DFT results

1. trigonal MgZn₄S₅ (space group P3m1): r²SCAN maximum e33 over all directions 0.24 C m⁻², piezoelectric coefficient d33 maximized over crystal orientation 3.2 pC/N, maximum shear piezoelectric response d_shear 6.6 pC/N, magnitude of the hydrostatic piezoelectric strain constant 0.5 pC/N, largest longitudinal piezoelectric voltage constant 44.2 mV m/N, max. thickness-mode k² 0.6 %